Calculated properties

Si2CN4 in Aea2, S on N's site, on the 8b site with 1 C neighbours at a mean 1.21 Å
functional: HSE06
remark: the host's gap may be too narrow; this method missed its lab check
charge-state transition level (+/0) referenced to the VBM: 2.67 eV
charge-state transition level (+/0) under the CBM: 3.14 eV
charge-state transition level (0/-) referenced to the VBM: 3.71 eV
charge-state transition level (0/-) under the CBM: 2.10 eV